DFT results

r²SCAN+rVV10 gives Cs<sub>2</sub>PtI<sub>4</sub> (No. 139) a splitting of the top two valence bands of 0.04 eV.
r2SCAN meta-GGA predicts that Hf<sub>10</sub>Ga<sub>3</sub>Sb<sub>3</sub> (No. 189) has a number of 5d electrons per hafnium atom in filled states of 3.1, an occupied Hf 5d band center relative to the Fermi level of -2.12 eV, a number of 4s electrons per gallium atom in filled states of 1.1, an occupied Ga 4s band center relative to the Fermi level of -6.87 eV, a number of 4p electrons per gallium atom in filled states of 2.6 and an occupied Ga 4p band center relative to the Fermi level of -2.54 eV.